Computed values

reaction Ni(CH2CHCH2)(Cp)* → Ni(CH2CCH2)(Cp)* + H* on Ni-terminated δ-Ni2Si(100) (axes b < a < c) precovered with 4.8 I per nm², 1.05 nm² of surface per periodic cell by rev-vdW-DF2 (remark: this method missed its lab check on clean surfaces' barriers; the barrier may be too high, as the path starts above the reactants' lowest state; the layer rearranges into a higher form than its reference, and a lower one may exist; a lower path may have been missed; any barrier to entering the layer is left out) -> E$_{TS}$ relative to the gas-phase reactant 0.29 eV
reaction Ir(EtCp)(cod)* + O* → Ir(cyclo[C(CHCH3)CHCHCHCH])(cod)* + OH* on Ir(211), cod: 1,5-cyclooctadiene by r2SCAN+rVV10//rev-vdW-DF2 (remark: this method puts whole depositions too far uphill; an adsorbate's ring lies on the surface, and has nearly left its metal) -> reaction energy with each species adsorbed separately -0.85 eV
rhombohedral LiNbO$_{3}$ (No. 161), $\mathrm{Mg_{Li}}$ center by DD-RSH-CAM (remark: this method missed its lab check) -> transition level ε(+/0) measured down from the CBM 0.85 eV
S(ads) on the (Ni,Si)-terminated (010) face of NiSi, lattice setting b < a < c, 1.7 × 10¹⁴ S atoms/cm², preferred site by RPBE on rescaled rev-vdW-DF2 geometries (remark: the same calculation in rev-vdW-DF2 missed its lab check on pure metals) -> S adsorption energy E$_{ads}$ referenced to gas-phase H$_{2}$S minus H$_{2}$ (negative values are exothermic) -1.47 eV
one Pb atom on free-standing monolayer 1T-HfSe2 with one Se vacancy in the upper face by HSE06+rVV10 on r2SCAN+rVV10 geometries (remark: not checked against measurements; may not be converged; assumes that the spin changes freely) -> activation energy for passing through the sheet from above, starting from the landing site 3.84 eV, E$_{a}$ for penetration of the sheet from below, from the landing site 2.41 eV
transition state in the aqueous oxidation of the Si-Si bond of Si(SiH3)3-SiH3 (a cluster model of silicon) by H2SO5, 3 further explicit waters, etchant at 1 mol/L, its parts already together, one-step oxidation; at this point: 2 Si-O bonds form, Si-Si breaks, O-O breaks and 2 H transfers by ωB97M-V/SMD//B3LYP-D4 -> bond order (Wiberg) of the Si–Si linkage to the departing fragment 0.75, intrinsic atomic orbital (IAO) charge on the Si center -0.20 e, q$_{IAO}$(leaving Si) 0.62 e, Wiberg bond order of the Si–O bond being formed 0.14
a single Bi adatom at an A step (with a square microfacet) of Os(0001) by r2SCAN+rVV10 -> distance to the nearest Os atom at the step's foot 2.88 angstrom, adatom Bader charge at the step's foot 0.32 e, absolute Hirshfeld spin magnetic moment at the base of the step 0.00 μ_B
Ni$_{3}$Si (No. 221), $\mathrm{Ta_{Si}}$ center by PBEsol on r2SCAN geometries (remark: not checked against measurements) -> defect formation energy of dissolved Ta, chemical potentials fixed by bulk Ta and bulk Si 0.85 eV
amorphous In-Ga oxide (In:Ga = 1:5), O atom (bonded to 3 Ga; 2.79 Å from the defect) at an O vacancy (charge +2; the missing O was bonded to 3 Ga; nearest metals Ga at 2.1 Å, Ga at 2.5 Å, Ga at 2.8 Å, Ga at 3.1 Å and Ga at 3.2 Å) by r²SCAN (remark: not checked against measurements; a learned potential made the glass; without the cell's charged background, about 0.2 eV higher per unit of positive charge; with the core hole its sign may differ) -> O 1s XPS binding energy shift (initial-state approximation) referenced to the mean of all O sites in the defect-free film -0.06 eV, ΔE$_{B}$(O 1s, initial state) with respect to the same site in the defect-free cell -0.27 eV
gaseous RuHF3, name: trifluorohydridoruthenium by G0W0@ωB97X-D3(BJ)//ωB97X-D3(BJ) (remark: not checked against measurements; a ground state's spin is unsure) -> binding energy of occupied level 1, counted from the highest, with levels of like energy grouped 10.9 eV, binding energy of occupied level 2, counted from the highest, with levels of like energy grouped 14.0 eV, binding energy of occupied level 3, counted from the highest, with levels of like energy grouped 15.1 eV, binding energy of occupied level 4, counted from the highest, with levels of like energy grouped 15.5 eV, binding energy of occupied level 5, counted from the highest, with levels of like energy grouped 16.3 eV, binding energy of occupied level 6, counted from the highest, with levels of like energy grouped 16.8 eV
α-cristobalite SiO$_{2}$(101) terminated by 4.9 non-geminal single silanol groups per nm², reaction O-CrO2Cl* + H2O → O-CrO2(OH)* + HCl (co-reactant's ligand exchange; following O-H* + CrO2Cl2 → O-CrO2Cl* + HCl; the grafted Cr is bonded to one O of the surface), cell cross-section 1.63 nm² parallel to the surface by r2SCAN+rVV10 (remark: not checked against measurements) -> pre-reaction adsorption energy, negative when bound -0.67 eV, E$_{rxn}$ (separated products vs. separated reactants) 0.22 eV, reaction energy for the lowest-energy site found, between separated reactants and separated products 0.09 eV, pre-desorption reaction energy, from separated reactants to adsorbed products -0.16 eV, E$_{des}$ of the gaseous product 0.38 eV
SiBr$_{4}$ + Ga(CH$_{3}$)$_{3}$ → SiBr$_{3}$CH$_{3}$ + Ga(CH$_{3}$)$_{2}$Br ligand-exchange transition state in the gas phase, singlet-state reaction by ωB97X-D3(BJ) -> imaginary frequency magnitude 206 cm^-1, Hirshfeld fragment charge (first reactant) -0.01 e
a-In-Ga-O (cation ratio In:Ga = 1:2), Ga atom (bonded to 4 O; 3.05 Å from the defect) at an O vacancy holding two H (charge 0; as two H on metals; the missing O was bonded to 2 Ga; nearest metals Ga at 1.7 Å, Ga at 1.9 Å, Ga at 2.6 Å, In at 3.4 Å and In at 3.5 Å) by r²SCAN (remark: not checked against measurements; a learned potential made the glass; includes a lasting rearrangement of the glass; with the core hole its sign may differ) -> Ga 1s XPS binding energy shift (initial-state approximation) referenced to the mean of all Ga sites in the defect-free film -0.13 eV, ΔE$_{B}$(Ga 1s, initial state) with respect to the same site in the defect-free cell 0.03 eV
the reaction RuCl2(CO)3* → RuCl(CO)3* + Cl* on Ru(0001) precovered with 13.8 Al per nm², 1.02 nm² cell by rev-vdW-DF2 (remark: this method missed its lab check on clean surfaces' barriers) -> E$_{TS}$ relative to the gas-phase reactant -3.40 eV, transition-state energy relative to that on the clean surface, both referenced to the gas phase 1.41 eV
monoclinic Ga$_{2}$O$_{3}$, ($\mathrm{Si_{Ga}}$ + $\mathrm{Be_{Ga}}$) complex, charge 0, at a 4-fold site of Ga, C1 symmetry, local vibrational mode: the 4th highest of 4, mostly of atoms other than the defect's Si and Be by r²SCAN (remark: may lie within the host's longitudinal optical band) -> proportion of the vibrational mode's kinetic energy carried by an O neighbour 1.67 Å away from the Si of the defect (greater share of 2 such neighbours) 0.33, mode kinetic energy fraction on O at 1.67 Å from the defect Si atom (lower value of 2 such neighbors) 0.23, fraction of the mode's kinetic energy on one O atom 1.64 Å from the defect Si atom 0.17, fraction of the mode's kinetic energy on one O atom 1.65 Å from the defect Si atom 0.16, KE(defect Be)/KE(mode) 0.03
the reaction CHC* → CH* + C* on Al/Co-terminated CoAl(110) by harmonic transition-state theory on optB88-vdW//rev-vdW-DF2 (remark: the same calculation in rev-vdW-DF2 missed its lab check on barriers) -> log10 of the reverse rate constant in s⁻¹ at 300 °C, per site at unit coverages -0.8